Computed values

We ran SCAN on antifluorite K2OsBr6 (+2% [111] uniaxial strain) and found that its DOS within ~0.2 eV of E_F is 0.589 states/eV per atom, its spin polarization ratio near the Fermi energy is -100 % and its max. atomic spin moment m_s is 1.429 μ_B. When C2GeSi (R3m, no. 160) is calculated with GFN1-xTB (tight binding), the DOS within ~0.2 eV of E_F is 0.296 states/eV per atom. We ran DFT (PBEsol) on Ir6Pt (C2/m, no. 12) and found that its DOS within ~0.2 eV of E_F is 0.953 states/eV per atom, its G_H is 216.7 GPa, its Young's modulus (Voigt–Reuss–Hill average) is 544.3 GPa, its Poisson's ratio (Hill) is 0.256, its polycrystalline longitudinal sound velocity is 5.412 km/s and its polycrystalline shear wave velocity is 3.100 km/s. We ran r2SCAN+SOC on In2BiSe (P4/mmm, no. 123) and found that its DOS within ~0.2 eV of E_F is 0.368 states/eV per atom and its average band velocity magnitude at E_F is 8.528 10⁵ m/s. We ran DFT-LDA on Y3Au2Ag3 (P-62m, no. 189) (+3% [11-20] uniaxial strain) and found that its DOS within ~0.2 eV of E_F is 0.599 states/eV per atom. We ran MS-B86bl on AgF2 (Immm, no. 71) and found that its DOS within ~0.2 eV of E_F is 0.466 states/eV per atom and its average band velocity magnitude at E_F is 2.404 10⁵ m/s. We ran optB88-vdW on CdPd2Zn (Fm-3m, no. 225) and found that its DOS within ~0.2 eV of E_F is 0.412 states/eV per atom, its average band velocity magnitude at E_F is 7.940 10⁵ m/s, its stiffness matrix element C11 is 117.5 GPa, its stiffness matrix element C12 is 131.6 GPa and its stiffness matrix element C44 is 44.91 GPa. When Zn4Cu3 (I4/mmm) (+3% uniaxial strain along [110], other dimensions held) is calculated with r2SCAN meta-GGA, the DOS within ~0.2 eV of E_F is 0.219 states/eV per atom, the strain energy is 7.904 meV atom⁻¹ and the σ (uniaxial, tension positive) is 6.321 GPa. When CoNi4Ag3 (P4mm, no. 99) (under biaxial strain of +3% in the (100) plane, other dimensions fixed) is calculated with r2SCAN meta-GGA, the DOS within ~0.2 eV of E_F is 0.823 states/eV per atom, the spin polarization ratio near the Fermi energy is -62.62 % and the max. atomic spin moment m_s is 2.069 μ_B. We ran r2SCAN meta-GGA on In2CdTe2 (P2_1/m, no. 11) and found that its DOS within ~0.2 eV of E_F is 0.328 states/eV per atom. When Pb3CdBi (P2_1/m, no. 11) (at the lattice parameters of In3CdBi) is calculated with AM05, the DOS within ~0.2 eV of E_F is 0.486 states/eV per atom. We ran r2SCAN meta-GGA on Sc3PbO (Pm-3m, no. 221) and found that its DOS within ~0.2 eV of E_F is 0.999 states/eV per atom.